HfSn2O6 (I4/mmm)
functional: DFT (r2SCAN)
remark: doubtful: it includes the strain energy of another functional's geometry
formation energy from the elements: -2.3 eV atom⁻¹